compound  space group  functional  result
NH4NaI2  P-42m  r²SCAN, of the electrons alone, at long wavelengths  birefringence 0.010; refractive index n 1.843
Ba2YTaO6  Fm-3m  HSE06  formation energy from the elements -3.3 eV atom⁻¹
Pb₂CsClF₄  P4mm, #99  r²SCAN  optical dielectric constant 3.13
Cs2YIO6  Fm-3m  HSE06  cell volume per atom 15 Å^3/atom